According to r2SCAN+rVV10, the band of the antisymmetric Si-C stretch of CH3 bonded to Si (mixed with the rock of CH3 bonded to Si; 2 modes per cell) at the reacting site after the step N-H* + SiMe3(NMe2) → N-SiMe3* + HNMe2 on AlN(10-10) with NH2 and H coadsorbed one per site on all first-layer Al and N atoms respectively (simulation cell of 0.9 nm²) (remark: the product may have lower forms) has a harmonic wavenumber (intensity-weighted mean) of 679 cm-1.
According to r2SCAN+rVV10, the band of the N-C stretch of CH3 bonded to N (mixed with the C-C stretch of CH3 bonded to C; the lower in wavenumber of 2 such; 3 modes per cell) at the reacting site after the step Hf(NEtMe)4 → Hf(NEtMe)3* + NEtMe* on bare p(2x2) Si(100) slab with buckled Si–Si dimers (simulation cell of 1.2 nm²) (remark: the product may have lower forms) has a harmonic wavenumber (intensity-weighted mean) of 996 cm-1.
At the DFT-PBEsol level, the band of the rock of NH2 bonded to Si (3 modes per cell) at the reacting site after the step N-H* + SiMe3(NMe2) → N-SiMe2(NMe2)* + CH4 on (0001) surface of β-Si3N4 bearing 6.0 NH2 and 6.0 NH per square nanometer (simulation cell of 1.5 nm²) (remark: such values missed their lab check in r2SCAN+rVV10; the product may have lower forms) shows a harmonic wavenumber (intensity-weighted mean) of 882 cm-1.
According to DFT-PBEsol, the band of the C-C stretch of CH2 bonded to two C (mixed with the bend of CH bonded to two C and Ru; one mode per cell) at the reacting site after the step Ru(chd)(CO)3 → Ru(chd)(CO)2* + CO (chd = 1,3-cyclohexadiene) on hydroxylated (101) face of α-cristobalite SiO2 with 4.9 OH nm⁻² present as single silanols (simulation cell of 1.6 nm²) (remark: such values missed their lab check in r2SCAN+rVV10; the product may have lower forms) has a harmonic wavenumber of 848 cm-1.
At the r2SCAN+rVV10 level, the band of the symmetric Ru-C stretch of CH2 bonded to C and two Ru (one mode per cell) at the reacting site after the step Et* → CH2=CH2* + H* (earlier: Et is adsorbed alone) on bare Ru(0001) (1.0 nm² cell) (remark: such values missed their lab check in r2SCAN+rVV10; the product may have lower forms) shows a harmonic wavenumber of 390 cm-1 and a harmonic wavenumber with D in place of H of 379 cm-1.
At the r2SCAN+rVV10 level, the band of the bend of OH bonded to Si (mixed with the Si-O stretch of OH bonded to Si; motion of the slab's own bonds; one mode per cell) at the reacting site before the step O-H* + SiMe3(NMe2) → O-SiMe3* + HNMe2 on Si0.5Ge0.5(100), with OH on each dimer's Si and H on its Ge, on alternate sides of the row (1.2 nm² cell) (remark: one random arrangement of the alloy) shows a harmonic wavenumber of 886 cm-1.
At the RPBE at r2SCAN's lattice level, Mg on Si's site next to Si on C's site in 4H-SiC (P63mc) (4H polytype, charge +3, Cs symmetry, local vibrational mode: the 3rd highest of 4, mostly of atoms other than the defect's Si, in a phonon gap) (remark: its lab check passed, but had no case like this) shows a harmonic wavenumber of 652 cm-1.
According to PBEsol at r2SCAN's lattice, Si on In's site next to a vacancy of P in zinc-blende InP (F-43m) (charge +1, Cs symmetry, local vibrational mode: the 3rd highest of 5, in a phonon gap) (remark: its lab check passed, but had no case like this) has a harmonic wavenumber (64-site cell, one k-point) of 183 cm-1.
According to HSE06 at r2SCAN's lattice, a Ti-for-Ga substitution next to a Si-for-Ga substitution in monoclinic gallium oxide (charge +1, at a 4-fold site of Ga and a 6-fold site of Ga, Cs symmetry, local vibrational mode: the 2nd highest of 4, mainly a stretch of O-Si) (remark: its lab check passed, but had no case like this) has a harmonic wavenumber of 901 cm-1.
According to DFT-PBEsol, the band of the umbrella of CH3 bonded to N (2 modes per cell) at the reacting site before the step NMe2* → NMe* + CH3* (earlier: NMe2 is adsorbed alone) on pristine Mo(110) slab (simulation cell of 1.1 nm²) (remark: such values missed their lab check in r2SCAN+rVV10) has a harmonic wavenumber (intensity-weighted mean) of 1382 cm-1.
According to RPBE at r2SCAN's lattice, N on O's site next to Zn on In's site in bixbyite In2O3 (Ia-3) (charge -1, C1 symmetry, local vibrational mode: the only one, mainly a stretch of In-N) (remark: its lab check passed, but had no case like this) has a harmonic wavenumber of 671 cm-1.
According to r2SCAN+rVV10, a gain peak (mostly the antisymmetric C-H stretch of CH3 bonded to Si) in the infrared difference spectrum (after less before, reacting groups only, field normal to the surface, 20 cm-1 line width) of the step SiMe3(NMe2) → SiMe3* + NMe2* on adsorbate-free GaN(10-10) (simulation cell of 1.0 nm²) (remark: the product may have lower forms) has a harmonic wavenumber of 3094 cm-1.